Relaxed structures from a DFT study of these cases:
- W on Ga's site with added H near the interface of amorphous Al2O3 on β-Ga2O3(-201)
- W on Ga's site near the interface of amorphous Al2O3 on β-Ga2O3(-201)

They can include metastable forms and reference structures, such as a clean host or a free molecule. Learned potentials proposed many of the starting structures, and made any amorphous part.

A periodic cell (Al48Ga59HO162W, net moment 2 μB), relaxed in r2SCAN:
271
Lattice="10.5862 0 0 0.3246 10.5813 0 0 0 25.3893" pbc="T T T"
Al 0.462 9.931 0.024
Ga 5.971 8.678 0.123
Ga 3.683 6.653 0.212
Ga 9.88 2.251 0.34
Ga 7.828 0.141 0.412
Ga 1.692 4.23 0.443
O 3.383 4.852 0.81
O 5.451 6.938 0.777
O 7.607 9.073 1.028
O 0.984 2.666 1.078
O 6.207 4.016 1.15
O 0.401 5.512 1.06
O 8.389 6.128 1.147
O 4.766 9.95 1.09
O 9.59 0.468 1.171
O 3.884 1.908 1.227
O 6.655 1.431 1.252
O 2.61 7.692 1.267
O 10.489 8.492 1.294
O 1.849 10.428 1.3
O 8.809 3.382 1.391
Ga 6.461 5.877 2.01
Ga 4.345 3.757 2.075
Ga 2.081 1.598 2.221
Ga 1.041 7.184 2.229
Ga 8.694 8.02 2.176
Ga 3.213 9.273 2.152
Ga 5.071 0.787 2.409
Ga 7.273 2.892 2.473
Ga 9.384 4.942 2.465
Ga 10.843 10.112 2.619
O 2.767 3.207 3.149
O 4.944 5.303 3.117
O 7.125 7.353 3.145
O 9.897 6.713 3.241
O 3.319 0.381 3.282
O 5.509 2.519 3.322
O 7.671 4.632 3.345
O 2.072 6.03 3.412
O 4.288 8.188 3.402
O 1.493 8.831 3.388
O 9.263 9.442 3.447
O 0.633 1.072 3.48
O 6.458 10.252 3.5
O 8.327 1.764 3.595
O 10.523 3.926 3.557
Ga 3.786 6.494 3.936
Ga 5.99 8.529 4.002
Ga 7.797 0.096 4.148
Ga 10.014 2.261 4.142
Ga 1.663 4.356 4.056
Ga 3.191 0.529 5.136
Ga 9.75 6.891 5.11
Ga 5.382 2.645 5.177
Ga 7.567 4.769 5.191
Ga 1.373 8.968 5.224
O 4.89 0.961 5.715
O 9.267 5.218 5.723
O 0.842 7.294 5.729
O 3.056 9.445 5.741
O 7.066 3.095 5.763
O 3.664 6.612 5.849
O 2.058 1.725 5.943
O 4.23 3.842 5.929
O 1.496 4.496 5.923
O 6.416 5.961 5.938
O 8.606 8.066 5.93
O 5.858 8.709 5.889
O 7.682 0.266 5.991
O 9.868 2.399 5.991
O 10.789 10.176 5.973
Ga 2.682 3.247 6.945
Ga 4.859 5.381 6.908
Ga 1.897 6.247 6.919
Ga 7.065 7.492 6.934
Ga 4.093 8.36 6.906
Ga 0.504 1.144 6.969
Ga 8.108 2.031 7.003
Ga 10.289 4.152 6.975
Ga 9.23 9.594 6.971
Ga 6.252 10.488 6.964
O 5.272 7.121 7.948
O 9.317 0.782 7.997
O 6.549 1.452 8.01
O 0.921 2.911 7.983
O 8.728 3.576 8.017
O 3.116 5.032 7.954
O 0.365 5.66 8.009
O 2.532 7.78 7.964
O 7.455 9.232 7.98
O 4.721 9.882 7.985
O 1.546 0.089 8.21
O 3.724 2.205 8.206
O 8.08 6.432 8.219
O 10.256 8.529 8.216
O 5.842 4.38 8.29
Ga 1.371 8.984 8.737
Ga 3.249 0.513 8.759
Ga 5.408 2.657 8.785
Ga 7.574 4.766 8.8
Ga 9.782 6.847 8.792
Ga 9.185 0.925 9.842
Ga 0.771 3.052 9.834
Ga 2.849 5.147 9.759
Ga 5.179 7.387 9.754
Ga 7.346 9.383 9.834
O 0.283 1.387 10.418
O 2.479 3.478 10.398
O 6.852 7.7 10.419
O 9.016 9.836 10.427
O 5.873 0.013 10.614
O 3.125 0.685 10.626
O 8.037 2.118 10.647
O 10.194 4.233 10.634
O 4.531 5.734 10.56
O 1.723 6.285 10.628
O 4.049 8.54 10.594
O 1.177 9.19 10.602
O 5.314 2.8 10.667
O 7.448 4.88 10.686
O 9.634 6.998 10.668
H 4.173 6.108 11.433
Ga 1.33 0.346 11.63
Ga 3.534 2.414 11.639
Ga 6.504 1.513 11.651
Ga 8.682 3.638 11.667
Ga 0.204 5.738 11.707
Ga 7.89 6.634 11.692
W 2.396 7.925 11.7
Ga 10.028 8.767 11.666
Ga 4.669 10.047 11.652
Ga 5.794 4.435 11.778
O 4.753 1.18 12.724
O 1.992 1.845 12.651
O 4.161 3.929 12.667
O 6.35 6.041 12.703
O 8.501 8.173 12.678
O 2.909 9.722 12.688
O 10.71 10.284 12.66
O 6.968 3.267 12.789
O 9.112 5.401 12.788
O 3.632 6.667 12.836
O 0.605 7.514 12.808
O 7.523 0.447 12.863
O 9.719 2.579 12.862
O 1.306 4.688 12.875
O 5.674 8.908 12.857
Ga 9.222 0.9 13.378
Ga 0.819 3.011 13.42
Ga 7.36 9.358 13.439
Ga 2.983 5.069 13.505
Ga 5.237 7.256 13.516
Al 4.672 1.222 14.528
Al 2.795 9.767 14.459
Al 6.904 3.374 14.589
Al 9.136 5.496 14.612
Al 0.547 7.644 14.625
O 6.295 1.758 15.029
O 4.456 10.166 14.961
O 8.558 3.877 15.105
O 0.186 5.972 15.133
O 2.173 8.241 15.14
O 1.294 0.269 15.164
O 9.085 0.989 15.213
O 5.677 4.535 15.234
O 0.75 2.943 15.252
O 2.899 5.065 15.302
O 8.008 6.679 15.329
O 5.327 7.368 15.349
O 7.261 9.491 15.28
O 3.53 2.323 15.366
O 9.984 8.761 15.418
Al 1.86 1.733 16.036
Al 6.441 6.076 15.97
Al 7.306 0.675 16.141
Al 4.075 3.896 16.133
Al 9.643 2.739 16.242
Al 5.565 9.062 16.188
Al 10.497 10.364 16.196
Al 1.352 5.148 16.466
Al 8.462 8.296 16.45
Al 2.344 8.311 16.966
O 5.649 0.125 17.087
O 0.11 1.384 17.145
O 7.97 2.263 17.082
O 10.473 4.181 17.211
O 1.506 6.785 17.341
O 3.948 9.051 17.263
O 8.725 10.199 17.253
O 2.644 4.158 17.447
O 6.942 5.237 17.426
O 6.748 8.067 17.351
O 1.048 9.464 17.453
O 2.61 1.041 17.562
O 5.095 3.511 17.687
O 9.315 7.185 17.715
Al 4.093 0.14 17.935
Al 6.98 3.397 18.125
Al 1.081 0.429 18.302
Al 8.228 5.931 18.39
Al 3.806 4.105 18.744
Al 0.336 7.414 18.703
Al 7.794 0.527 18.84
Al 10.222 4.092 18.944
O 8.47 4.24 19.016
Al 6.627 8.258 19.129
O 6.625 1.9 19.183
O 10.708 5.738 19.564
O 2.1 7.894 19.622
O 4.366 0.436 19.679
O 4.172 5.556 19.664
O 7.486 6.797 19.735
O 4.92 8.333 19.712
O 7.546 9.621 19.716
O 9.154 0.678 19.892
O 0.475 2.857 19.866
O 10.3 8.577 19.926
O 1.175 0.157 19.967
O 3.487 2.926 20.016
Al 3.606 7.169 20.121
Al 5.212 2.056 20.29
Al 1.942 3.056 20.837
Al 4.413 9.703 20.805
Al 10.534 1.261 20.913
Al 1.23 9.089 20.863
Al 9.06 9.594 20.878
O 5.816 3.713 20.966
Al 5.033 5.292 21.344
Al 0.33 5.814 21.315
Al 7.99 6.488 21.41
O 1.667 4.65 21.676
O 9.245 5.23 21.84
O 4.091 6.854 21.803
O 2.916 9.411 21.773
O 8.648 8.025 21.933
O 10.603 10.227 21.926
O 5.398 1.467 21.981
O 1.574 1.807 21.964
O 0.909 7.322 22
O 6.409 6.229 22.083
O 5.553 9.306 22.082
O 9.5 2.201 22.232
O 8.147 10.549 22.31
Al 6.165 0.06 22.747
Al 5.612 3.128 22.767
O 4.293 4.399 22.765
Al 5.486 7.635 22.832
Al 8.895 3.724 22.896
Al 9.259 0.641 23.218
Al 2.653 4.749 23.178
O 7.198 3.698 23.487
Al 3.104 9.402 23.564
Al 1.742 1.708 23.688
Al 0.982 7.364 23.736
Al 8.628 8.278 23.685
O 6.919 7.953 23.994
O 3.061 0.522 24.1
O 2.067 3.395 24.153
O 2.196 6.126 24.209
O 9.869 7.028 24.235
O 4.27 8.152 24.185
O 1.525 8.947 24.258
O 0.238 1.017 24.356
O 5.278 2.411 24.407
O 9.763 4.134 24.401
O 9.412 9.719 24.399
O 6.208 10.491 24.499
O 8.263 1.662 24.665
Al 4.497 0.963 25.143
Al 6.827 2.875 25.148
Al 9.585 5.643 25.29

A periodic cell (Al48Ga59HO162W, charge +4), relaxed in r2SCAN:
271
Lattice="10.5862 0 0 0.3246 10.5813 0 0 0 25.3893" pbc="T T T"
Al 0.471 9.925 0.008
Ga 5.99 8.672 0.125
Ga 3.693 6.651 0.186
Ga 9.893 2.25 0.338
Ga 7.834 0.135 0.412
Ga 1.703 4.225 0.429
O 3.384 4.857 0.826
O 5.456 6.94 0.795
O 0.991 2.673 1.103
O 0.414 5.511 1.07
O 8.411 6.132 1.143
O 7.61 9.076 1.058
O 4.778 9.934 1.105
O 9.599 0.463 1.18
O 3.891 1.897 1.23
O 6.217 4.014 1.156
O 6.666 1.424 1.269
O 2.637 7.67 1.285
O 10.502 8.481 1.297
O 1.862 10.421 1.302
O 8.83 3.37 1.413
Ga 6.476 5.868 1.991
Ga 4.36 3.75 2.056
Ga 3.23 9.266 2.129
Ga 2.097 1.583 2.205
Ga 1.053 7.164 2.196
Ga 8.716 8.007 2.157
Ga 5.089 0.779 2.388
Ga 9.399 4.935 2.44
Ga 7.284 2.888 2.462
Ga 10.857 10.103 2.602
O 4.963 5.291 3.136
O 2.798 3.182 3.162
O 9.92 6.703 3.242
O 7.155 7.331 3.155
O 3.335 0.364 3.288
O 5.522 2.511 3.323
O 7.688 4.629 3.346
O 4.287 8.2 3.448
O 1.511 8.82 3.382
O 0.652 1.053 3.499
O 2.068 6.039 3.453
O 9.292 9.424 3.469
O 6.456 10.259 3.524
O 8.325 1.772 3.615
O 10.521 3.939 3.579
Ga 3.796 6.489 3.891
Ga 6.017 8.521 3.944
Ga 1.676 4.335 4
Ga 7.814 0.091 4.106
Ga 10.023 2.258 4.094
Ga 3.216 0.501 5.118
Ga 9.782 6.878 5.083
Ga 5.404 2.632 5.156
Ga 7.586 4.764 5.172
Ga 1.398 8.958 5.186
O 4.893 0.964 5.749
O 7.075 3.101 5.779
O 9.273 5.23 5.755
O 0.855 7.31 5.782
O 3.053 9.438 5.815
O 2.094 1.699 5.945
O 4.257 3.824 5.942
O 1.522 4.457 5.895
O 3.664 6.624 5.872
O 8.644 8.041 5.936
O 5.905 8.694 5.868
O 7.704 0.26 5.969
O 9.888 2.398 5.97
O 6.439 5.952 5.96
O 10.839 10.145 6.009
Ga 1.909 6.138 6.798
Ga 4.223 8.354 6.807
Ga 0.516 1.165 6.913
Ga 2.719 3.21 6.918
Ga 4.894 5.355 6.901
Ga 7.111 7.473 6.916
Ga 9.23 9.598 6.914
Ga 6.285 10.485 6.939
Ga 8.131 2.026 6.968
Ga 10.301 4.135 6.95
O 3.148 5.047 7.943
O 9.346 0.776 7.973
O 6.6 1.412 8.019
O 0.956 2.923 7.963
O 8.773 3.551 8.033
O 0.412 5.651 7.998
O 5.25 7.119 7.973
O 2.49 7.819 8.032
O 7.466 9.211 7.953
O 4.747 9.855 7.987
O 1.564 0.153 8.212
O 5.901 4.321 8.248
O 8.087 6.428 8.25
O 10.223 8.535 8.218
O 3.743 2.207 8.251
Ga 3.29 0.498 8.74
Ga 9.807 6.823 8.741
Ga 1.26 9.13 8.668
Ga 5.461 2.614 8.772
Ga 7.608 4.739 8.794
H 2.767 7.355 8.835
Ga 9.194 0.95 9.801
Ga 0.795 3.068 9.795
Ga 3.188 4.974 9.766
Ga 5.29 7.204 9.811
Ga 7.368 9.388 9.786
O 0.307 1.386 10.381
O 2.493 3.452 10.427
O 6.908 7.719 10.44
O 9.059 9.829 10.363
O 4.762 5.571 10.454
O 2.173 6.437 10.496
O 5.896 0 10.585
O 3.125 0.556 10.646
O 8.047 2.119 10.619
O 10.221 4.237 10.63
O 9.768 7.004 10.645
O 1.379 9.099 10.557
O 5.31 2.748 10.656
O 7.511 4.902 10.688
O 4.045 8.371 10.669
Ga 1.341 0.37 11.605
Ga 9.976 8.773 11.633
Ga 4.744 10.038 11.64
Ga 6.526 1.519 11.654
Ga 3.577 2.39 11.66
Ga 8.668 3.609 11.661
Ga 5.758 4.496 11.72
Ga 10.694 5.697 11.749
Ga 7.861 6.627 11.725
W 2.431 7.842 11.678
O 0.848 7.466 12.535
O 2.014 1.819 12.633
O 4.154 3.954 12.636
O 10.732 10.252 12.557
O 4.739 1.129 12.707
O 6.958 3.278 12.734
O 6.312 6.07 12.715
O 8.538 8.158 12.677
O 2.823 9.473 12.722
O 7.583 0.412 12.803
O 9.764 2.561 12.839
O 1.337 4.714 12.772
O 9.104 5.434 12.792
O 5.707 8.903 12.819
O 3.491 6.843 12.926
Ga 9.268 0.875 13.384
Ga 0.858 3.027 13.386
Ga 3.002 5.085 13.475
Ga 5.231 7.29 13.543
Ga 7.39 9.36 13.462
Al 4.652 1.155 14.539
Al 6.888 3.355 14.554
Al 9.104 5.53 14.627
Al 2.713 9.671 14.583
O 6.286 1.727 14.929
O 4.41 10.098 14.923
O 8.549 3.881 15.038
O 1.257 0.324 15.083
O 9.074 0.993 15.198
O 0.873 3.091 15.239
O 5.657 4.509 15.193
O 2.893 5.011 15.248
O 0.181 5.874 15.156
O 3.531 2.289 15.329
O 7.95 6.68 15.323
O 7.237 9.489 15.283
O 5.289 7.366 15.36
O 2.199 8.236 15.397
O 9.941 8.733 15.625
Al 0.631 7.505 15.681
Al 6.388 6.044 15.944
Al 1.864 1.719 16.007
Al 4.081 3.855 16.101
Al 7.217 0.713 16.165
Al 1.264 4.718 16.249
Al 5.48 9.084 16.236
Al 9.509 2.741 16.259
Al 10.425 10.402 16.292
Al 8.334 8.332 16.486
O 5.58 0.218 17.005
O 7.854 2.328 16.989
O 0.061 1.478 17.094
O 10.369 4.125 17.198
O 1.206 6.997 17.316
O 8.648 10.285 17.287
O 2.586 4.13 17.395
O 6.825 5.237 17.427
O 6.682 8.14 17.38
O 3.969 9.161 17.368
Al 2.35 8.437 17.513
O 1.034 9.661 17.504
O 2.579 1.141 17.571
O 5.032 3.479 17.662
O 9.144 7.152 17.73
Al 4.08 0.258 17.956
Al 6.897 3.384 18.119
Al 1.025 0.627 18.353
Al 8.089 5.885 18.42
Al 3.746 4.104 18.72
Al 10.663 7.339 18.716
Al 7.773 0.516 18.908
Al 10.157 4.066 18.945
O 8.4 4.212 18.997
O 6.604 1.887 19.168
Al 6.619 8.266 19.169
O 2.262 8.017 19.399
O 4.138 5.558 19.633
O 10.654 5.715 19.565
O 4.369 0.465 19.695
O 0.472 2.834 19.821
O 7.439 6.783 19.77
O 4.95 8.344 19.756
O 7.56 9.607 19.756
O 9.17 0.683 19.894
O 10.327 8.574 19.916
O 1.184 0.2 19.983
O 3.465 2.933 20
Al 3.645 7.183 20.12
Al 5.203 2.071 20.308
Al 1.928 3.05 20.832
Al 1.245 9.143 20.839
Al 4.418 9.721 20.813
O 5.811 3.717 20.947
Al 9.064 9.583 20.916
Al 10.527 1.264 20.952
Al 5.015 5.283 21.34
Al 0.312 5.794 21.324
Al 7.968 6.468 21.444
O 1.643 4.635 21.669
O 2.908 9.393 21.748
O 9.235 5.216 21.847
O 4.076 6.842 21.797
O 0.959 7.316 21.929
O 8.663 8.005 21.928
O 10.602 10.211 21.927
O 5.413 1.472 21.99
O 1.554 1.813 21.968
O 6.388 6.214 22.11
O 5.524 9.318 22.119
O 9.492 2.192 22.241
O 8.15 10.531 22.326
O 4.28 4.381 22.75
Al 6.167 0.061 22.763
Al 5.613 3.132 22.771
Al 5.481 7.628 22.841
Al 8.895 3.716 22.912
Al 9.253 0.641 23.238
Al 2.645 4.736 23.166
O 7.198 3.698 23.492
Al 3.117 9.393 23.549
Al 1.747 1.701 23.688
Al 1.005 7.365 23.683
Al 8.637 8.277 23.681
O 6.929 7.954 23.996
O 3.069 0.512 24.09
O 2.071 3.386 24.156
O 2.194 6.117 24.198
O 9.897 7.026 24.203
O 4.266 8.129 24.193
O 1.535 8.94 24.242
O 0.242 1.013 24.363
O 5.278 2.416 24.414
O 9.772 4.125 24.416
O 9.415 9.715 24.411
O 6.221 10.492 24.52
O 8.268 1.663 24.675
Al 4.498 0.966 25.129
Al 6.831 2.874 25.138
Al 9.61 5.655 25.273

A periodic cell (Al48Ga59HO162W, charge +4), relaxed in r2SCAN:
271
Lattice="10.5862 0 0 0.3246 10.5813 0 0 0 25.3893" pbc="T T T"
Al 0.476 9.919 0.021
Ga 5.998 8.669 0.14
Ga 3.711 6.642 0.204
Ga 9.908 2.239 0.35
Ga 7.841 0.132 0.42
Ga 1.718 4.221 0.441
O 3.405 4.847 0.807
O 5.475 6.932 0.788
O 7.628 9.067 1.049
O 1.011 2.659 1.087
O 6.237 4.009 1.148
O 0.427 5.505 1.061
O 8.421 6.126 1.144
O 4.79 9.943 1.094
O 9.608 0.459 1.175
O 3.91 1.904 1.232
O 6.68 1.424 1.255
O 2.64 7.679 1.261
O 10.51 8.48 1.29
O 1.872 10.421 1.296
O 8.845 3.372 1.396
Ga 6.494 5.866 1.997
Ga 4.374 3.748 2.061
Ga 3.24 9.264 2.133
Ga 2.113 1.587 2.215
Ga 1.068 7.167 2.199
Ga 8.726 8.005 2.17
Ga 5.103 0.779 2.397
Ga 9.418 4.933 2.445
Ga 7.304 2.885 2.459
Ga 10.873 10.102 2.608
O 4.98 5.287 3.115
O 2.802 3.194 3.154
O 9.932 6.7 3.237
O 7.163 7.335 3.153
O 3.352 0.371 3.278
O 5.547 2.503 3.316
O 7.71 4.619 3.34
O 2.093 6.033 3.417
O 4.31 8.19 3.41
O 1.528 8.817 3.369
O 0.667 1.052 3.493
O 9.307 9.423 3.463
O 6.478 10.251 3.513
O 8.35 1.762 3.6
O 10.545 3.93 3.569
Ga 3.818 6.483 3.891
Ga 1.692 4.349 4.023
Ga 6.022 8.52 3.967
Ga 7.83 0.086 4.114
Ga 10.043 2.255 4.105
Ga 3.238 0.507 5.114
Ga 9.802 6.873 5.087
Ga 5.444 2.61 5.153
Ga 7.626 4.742 5.17
Ga 1.431 8.941 5.181
O 4.921 0.95 5.74
O 9.306 5.218 5.748
O 7.113 3.079 5.773
O 3.721 6.587 5.824
O 0.878 7.29 5.75
O 3.091 9.439 5.763
O 2.114 1.706 5.936
O 4.289 3.805 5.9
O 1.541 4.484 5.907
O 6.481 5.937 5.925
O 8.66 8.034 5.937
O 5.903 8.691 5.876
O 7.729 0.245 5.971
O 9.913 2.386 5.973
O 10.87 10.127 6.013
Ga 4.924 5.343 6.841
Ga 0.544 1.153 6.919
Ga 2.743 3.227 6.893
Ga 10.345 4.142 6.948
Ga 1.959 6.211 6.878
Ga 7.113 7.466 6.902
Ga 4.165 8.326 6.861
Ga 9.259 9.584 6.925
Ga 6.296 10.455 6.933
Ga 8.159 2.012 6.978
O 3.19 4.989 7.893
O 5.331 7.093 7.926
O 2.599 7.751 7.92
O 9.364 0.766 7.974
O 6.617 1.397 8.014
O 0.974 2.914 7.962
O 8.803 3.547 8.031
O 0.428 5.649 8.022
O 7.491 9.206 7.962
O 4.765 9.849 7.997
O 1.578 0.133 8.207
O 3.76 2.214 8.233
O 5.923 4.318 8.229
O 8.104 6.427 8.247
O 10.267 8.536 8.226
Ga 1.409 8.999 8.468
Ga 3.301 0.506 8.709
Ga 5.48 2.61 8.747
Ga 9.82 6.834 8.736
Ga 7.63 4.735 8.774
Ga 3.214 4.955 9.694
Ga 5.322 7.168 9.739
Ga 9.231 0.908 9.8
Ga 0.803 3.072 9.785
Ga 7.373 9.382 9.79
O 0.326 1.391 10.392
O 2.498 3.467 10.426
O 4.755 5.574 10.438
O 6.902 7.714 10.448
O 1.445 9.072 10.443
O 9.065 9.808 10.391
O 2.128 6.355 10.451
O 3.15 0.588 10.615
O 8.074 2.089 10.615
O 5.329 2.747 10.642
O 10.231 4.231 10.648
O 4.092 8.355 10.625
O 6.227 10.57 10.605
O 7.517 4.894 10.683
O 9.74 7.001 10.651
W 2.461 7.827 11.426
Ga 1.381 0.364 11.576
Ga 6.542 1.512 11.635
Ga 3.589 2.397 11.63
Ga 8.674 3.592 11.637
Ga 5.766 4.495 11.695
Ga 10.693 5.716 11.745
Ga 7.859 6.626 11.72
Ga 9.977 8.746 11.663
Ga 4.726 10.065 11.656
O 0.886 7.507 12.464
O 10.757 10.247 12.541
O 2.032 1.818 12.634
O 4.167 3.953 12.624
O 2.846 9.534 12.609
O 4.733 1.137 12.712
O 6.964 3.273 12.72
O 6.308 6.066 12.722
O 8.533 8.153 12.712
O 7.583 0.416 12.816
O 9.758 2.563 12.849
O 1.319 4.74 12.791
O 9.111 5.46 12.806
O 5.693 8.915 12.822
O 3.47 6.87 12.853
Ga 0.864 3.031 13.34
Ga 9.28 0.865 13.373
Ga 3.014 5.118 13.409
Ga 5.19 7.295 13.502
Ga 7.372 9.367 13.457
H 1.645 7.757 13.943
Al 2.659 9.732 14.415
Al 4.619 1.148 14.533
Al 6.868 3.355 14.529
Al 9.078 5.561 14.623
O 1.895 8.145 14.818
O 6.247 1.735 14.917
O 4.332 10.08 14.902
O 8.52 3.915 15.026
O 1.236 0.297 15.111
O 9.047 1.013 15.19
O 0.864 3.077 15.205
O 5.633 4.507 15.182
O 2.872 4.996 15.191
O 10.731 5.917 15.235
O 3.504 2.273 15.344
O 7.911 6.705 15.333
O 5.239 7.376 15.345
O 7.188 9.504 15.288
O 9.87 8.789 15.699
Al 0.506 7.545 15.804
Al 6.339 6.043 15.918
Al 1.833 1.704 16.004
Al 4.058 3.86 16.075
Al 7.153 0.74 16.167
Al 9.455 2.77 16.224
Al 1.258 4.654 16.168
Al 5.401 9.096 16.23
Al 10.343 10.463 16.359
Al 8.244 8.344 16.462
O 7.796 2.372 16.944
O 5.484 0.239 16.968
O 10.578 1.544 17.084
O 10.364 4.142 17.165
O 8.586 10.351 17.306
O 2.575 4.199 17.377
O 6.768 5.262 17.426
O 1.236 7.257 17.382
O 6.627 8.182 17.395
O 3.843 9.21 17.369
O 2.51 1.23 17.613
O 5.004 3.48 17.65
O 0.989 9.806 17.569
O 9.11 7.139 17.699
Al 2.269 8.645 17.91
Al 4.011 0.324 17.952
Al 6.861 3.395 18.096
Al 0.923 0.818 18.444
Al 8.043 5.882 18.411
Al 3.734 4.135 18.706
Al 10.559 7.336 18.732
Al 7.782 0.54 18.936
Al 10.161 4.062 18.906
O 8.397 4.217 18.963
O 6.6 1.894 19.156
Al 6.613 8.296 19.186
O 10.664 5.714 19.547
O 4.143 5.571 19.649
O 2.289 8.073 19.596
O 4.353 0.478 19.689
O 0.524 2.786 19.723
O 7.451 6.808 19.768
O 4.943 8.368 19.765
O 7.577 9.624 19.771
O 9.226 0.708 19.858
O 10.323 8.572 19.93
O 1.21 0.184 20.007
O 3.47 2.952 19.985
Al 3.689 7.184 20.189
Al 5.198 2.081 20.303
Al 1.937 3.05 20.817
Al 4.415 9.752 20.841
O 5.825 3.712 20.943
Al 1.253 9.136 20.912
Al 9.063 9.579 20.944
Al 10.548 1.241 20.997
Al 0.317 5.804 21.322
Al 5.034 5.268 21.359
Al 7.976 6.479 21.448
O 1.641 4.635 21.648
O 9.241 5.22 21.824
O 4.097 6.829 21.844
O 2.926 9.424 21.806
O 0.953 7.326 21.944
O 8.665 8.014 21.946
O 10.6 10.205 21.938
O 5.402 1.462 21.977
O 1.551 1.83 21.967
O 6.402 6.212 22.11
O 5.559 9.309 22.105
O 9.504 2.197 22.23
O 8.159 10.567 22.305
O 4.275 4.354 22.737
Al 6.176 0.063 22.764
Al 5.617 3.115 22.776
Al 8.899 3.718 22.908
Al 5.5 7.633 22.864
Al 2.645 4.734 23.163
Al 9.244 0.654 23.263
O 7.203 3.69 23.479
Al 3.127 9.402 23.599
Al 1.753 1.707 23.699
Al 1.014 7.361 23.705
Al 8.648 8.26 23.711
O 6.94 7.944 24.006
O 3.077 0.527 24.107
O 2.067 3.393 24.15
O 2.21 6.119 24.185
O 9.905 7.016 24.209
O 4.287 8.143 24.206
O 1.535 8.941 24.249
O 0.246 1.011 24.354
O 5.294 2.405 24.41
O 9.778 4.132 24.396
O 9.416 9.715 24.405
O 6.235 10.487 24.514
O 8.281 1.66 24.666
Al 4.515 0.961 25.146
Al 6.843 2.872 25.143
Al 9.616 5.642 25.28
